Computed values

We ran PBEsol on HSE06 geometries on interstitial H (charge +1; 2.9 Å into the 4H-SiC from the interface; nearest its centre are H at 0.0 Å, C at 1.1 Å and Si at 1.7 Å) in a stack of SiO<sub>2</sub> layer on the 4H-SiC(1-100) surface (remark: atoms' shifts narrowly missed their lab check; one small model of the interface) and found that its defect-induced chemical shift of the carbon 1s binding energy (initial state, one atom, higher-valued of 2 environments at 2.7 Å from the defect centre) is 0.86 eV, its defect-induced initial-state Si 2p CLS of a single atom at 2.9 Å from the centre of the defect is 0.55 eV, its defect-induced initial-state C 1s CLS of a single atom at 2.9 Å from the centre of the defect is 0.46 eV, its defect-induced initial-state C 1s CLS of a single atom at 3.0 Å from the centre of the defect is 0.47 eV, its defect-induced ΔE<sub>B</sub>(Si 2p) (initial state, one atom 3.1 Å from the defect center, lower of 2 distinct values there) is 0.58 eV and its defect-induced chemical shift of the silicon 2p binding energy (initial state, one atom, higher-valued of 2 environments at 3.1 Å from the defect centre) is 0.64 eV.